compound, space group, method, result, experiment
intermetallic SmCe, P4/mmm, PET-OMat-S (machine-learned potential), stiffness matrix element C44 26.72 GPa; νH 0.216; longitudinal wave velocity of the polycrystalline aggregate 2.721 km s⁻¹; transverse acoustic velocity vT in polycrystalline form 1.638 km s⁻¹; Debye temperature derived from elastic moduli 170.5 K, -
Al2NP, R3m, PBE+D3(BJ), stiffness matrix element C44 51.48 GPa, -
β-MoSi2, P6222, PET-MAD-S 1.6 (machine-learned potential), stiffness matrix element C44 139.9 GPa, -
VHfCN, P4/mmm, MACE-MPA-0 (machine-learned potential), stiffness matrix element C44 132.6 GPa; νH 0.228; longitudinal wave velocity of the polycrystalline aggregate 6.842 km s⁻¹; transverse acoustic velocity vT in polycrystalline form 4.061 km s⁻¹; Debye temperature derived from elastic moduli 606.3 K, -
chromium titanium niobium nitride (CrTiNbN3), P3m1, PET-OMat-S (machine-learned potential), stiffness matrix element C44 149.7 GPa; νH 0.287; longitudinal wave velocity of the polycrystalline aggregate 7.839 km s⁻¹; transverse acoustic velocity vT in polycrystalline form 4.287 km s⁻¹; Debye temperature derived from elastic moduli 665.3 K, -
mercury zinc sulfide (HgZnS2), P6_3mc, PET-OMat-S (machine-learned potential), stiffness matrix element C44 21.64 GPa; νH 0.324; longitudinal wave velocity of the polycrystalline aggregate 3.868 km s⁻¹; transverse acoustic velocity vT in polycrystalline form 1.974 km s⁻¹; Debye temperature derived from elastic moduli 230.2 K, -
Pb2HfTiO6, P4/mmm, MACE-MPA-0 (machine-learned potential), stiffness matrix element C44 79.89 GPa; νH 0.286; longitudinal wave velocity of the polycrystalline aggregate 5.627 km s⁻¹; transverse acoustic velocity vT in polycrystalline form 3.081 km s⁻¹; Debye temperature derived from elastic moduli 429.9 K, -
C4Si2Ti3V3, P3m1, SevenNet-l3i5 (machine-learned potential), stiffness matrix element C44 99.57 GPa; νH 0.301; longitudinal wave velocity of the polycrystalline aggregate 8.097 km s⁻¹; transverse acoustic velocity vT in polycrystalline form 4.319 km s⁻¹; Debye temperature derived from elastic moduli 640.7 K, -
lead magnesium selenide (Pb2MgSe3), P-3m1, PET-MAD-S 1.6 (machine-learned potential), stiffness matrix element C44 36.11 GPa; νH 0.287; longitudinal wave velocity of the polycrystalline aggregate 3.528 km s⁻¹; transverse acoustic velocity vT in polycrystalline form 1.927 km s⁻¹; Debye temperature derived from elastic moduli 214.8 K, -
lanthanum indium chloride (La3In4Cl), I4/mcm, PET-OMat-S (machine-learned potential), stiffness matrix element C44 36.97 GPa, -
NbIrCoAl, P4mm, SevenNet-0 (machine-learned potential), stiffness matrix element C44 62.03 GPa; νH 0.428; longitudinal wave velocity of the polycrystalline aggregate 5.579 km s⁻¹; transverse acoustic velocity vT in polycrystalline form 1.984 km s⁻¹; Debye temperature derived from elastic moduli 279.2 K, -
intermetallic Li4Ag2ZnSn, R3m, MACE-MPA-0 (machine-learned potential), stiffness matrix element C44 15.73 GPa; νH 0.286; longitudinal wave velocity of the polycrystalline aggregate 3.630 km s⁻¹; transverse acoustic velocity vT in polycrystalline form 1.986 km s⁻¹; Debye temperature derived from elastic moduli 256.6 K, -
Ruddlesden-Popper Ba2PbO4, I4/mmm, CHGNet 0.3.0 (machine-learned potential), stiffness matrix element C44 26.96 GPa; νH 0.334; longitudinal wave velocity of the polycrystalline aggregate 4.273 km s⁻¹; transverse acoustic velocity vT in polycrystalline form 2.135 km s⁻¹; Debye temperature derived from elastic moduli 269.7 K, -
intermetallic Ni3Pd, R-3m, EAM (force field), stiffness matrix element C44 51.33 GPa; νH 0.327; longitudinal wave velocity of the polycrystalline aggregate 4.891 km s⁻¹; transverse acoustic velocity vT in polycrystalline form 2.479 km s⁻¹; Debye temperature derived from elastic moduli 360.4 K, -
Hg5SeTe4, I-4, Stillinger-Weber (force field), stiffness matrix element C44 18.39 GPa, -
cadmium thiogallate (CdGa2S4), Fd-3m, optB88-vdW, stiffness matrix element C44 45.63 GPa; νH 0.357; longitudinal wave velocity of the polycrystalline aggregate 4.900 km s⁻¹; transverse acoustic velocity vT in polycrystalline form 2.310 km s⁻¹; Debye temperature derived from elastic moduli 280.7 K, "CdGa2S4 (phase not stated): Debye temperature 394 K (100 K, calorimetric, effective value from heat capacity at the stated temperature)"